First-principles data

crystal & symmetry & system & theory & remark & result \\
\hline
ZnAg$_6$Si & P$\bar{6}$m2, No. 187 & - & r²SCAN, Reuss's bound at 300 K & - & B$_R$ (300 K, r2SCAN) 90.6 GPa \\
Sn$_2$Y$_5$Se$_5$ & I4/mmm, No. 139 & - & r²SCAN & - & atomic volume 25.1 A^3/atom \\
Al$_5$Ir$_2$Rh$_3$ & R$\bar{3}$m, No. 166 & - & r²SCAN & - & atomic volume 13.3 A^3/atom \\
Ga$_4$W$_2$Ge & P4/mbm, No. 127 & - & r²SCAN+rVV10 & - & formation enthalpy 0.14 eV/atom \\
Ga$_2$SrN$_2$ & R$\bar{3}$m, No. 166 & - & r²SCAN & - & formation enthalpy -0.58 eV/atom \\
Cu2NiTiO4 & C2/m & - & r²SCAN+U & - & atomic volume 11.3 A^3/atom \\
Cu3InS4 & I-42m & - & r²SCAN & - & ρ(300 K) 28.7 μΩ-cm \\
Cd$_2$HgSeS$_2$ & Cmc2$_1$, No. 36 & - & G₀W₀@r²SCAN, with spin-orbit coupling where it matters, at 300 K & - & p-type DOS effective mass m$_d$* at the G₀W₀ level 1.03 m_e \\
BiSnPt$_2$HfLu & P$\bar{4}$m2, No. 115 & - & Meep, on r²SCAN with the gap of HSE06 & - & wire-grid PER at 365 nm 42.2 dB; wire-grid transmittance T at λ = 365 nm 62 % \\
SnIr$_4$Ti$_3$HfSb$_3$ & P$\bar{4}$3m, No. 215 & - & r²SCAN & - & shear modulus 55 GPa; Young's modulus (Y) 149 GPa \\
InNaSb$_4$(100) slab & F222, No. 22 & - & r²SCAN+rVV10 & may be polar & surface energy per unit area 0.42 J/m2 \\
BaLa2O4 & Pnma & - & r²SCAN & - & B$_0$ 88 GPa \\
RhPTe & P213 & temperature: 600, bands: hse06, carriers: electrons, doping: 21 & phonons at Γ and the response to a field (r²SCAN) & - & static dielectric constant used in AMSET 24.6; polar phonon effective energy ħω_eff 34 meV \\
ReB & P6$_3$/mmc, No. 194 & - & r²SCAN & - & density ρ 15.37 g/cm3; atomization energy per atom 7.09 eV/atom; DOS at E$_F$ 0.319 per eV per atom \\
BaNi2P2 & I4/mmm & - & r²SCAN & - & formation enthalpy -0.89 eV/atom \\
CsTi3Bi5 & P6/mmm & - & Eliashberg theory (on r²SCAN's linear response, with PBEsol's spin-orbit correction) & - & Sommerfeld coefficient γ (r2SCAN, SOC-corrected where applicable) 16.28 mJ/(mol K²); anisotropic Eliashberg T$_c$ (r2SCAN, with any spin-orbit correction) 0.7 K; λ 0.45; isotropic Eliashberg T$_c$ 0.4 K; defect-free London length λ$_L$ calculated with r2SCAN, including the spin-orbit correction if any 69 nm; ξ$_0$ (clean limit, r2SCAN + any SOC correction) 1144 nm \\